PBE gives orthorhombic AlGaIn2Sb4 [Pmm2] (remark: without LO-TO splitting) a highest Γ-point phonon frequency of 287 1/cm.